DFT results

At the r2SCAN+rVV10 level, AgTaSb2Te6 in P-1 shows an average volume per atom of 29.7 Å^3/atom.

According to DFT (PBEsol), Ti2MoFe6 in R-3m has an average volume per atom of 11.9 Å^3/atom.

At the r2SCAN+rVV10 level, MgSn18S41 in P1 shows an average volume per atom of 24.2 Å^3/atom.

According to r2SCAN+U, Ba2ZrMoO6 in Cm has an average volume per atom of 14.2 Å^3/atom.

At the r2SCAN meta-GGA level, BaMo2O6 in P4/m shows an average volume per atom of 13.2 Å^3/atom.

At the r2SCAN meta-GGA level, InMoO3 in P4/nmm shows an average volume per atom of 15.5 Å^3/atom.

At the DFT (PBEsol) level, V6InSn in Pm-3 shows an average volume per atom of 14.7 Å^3/atom.

At the r2SCAN meta-GGA level, BaHf5Sn3 in Immm (no spin) shows an average volume per atom of 25.1 Å^3/atom.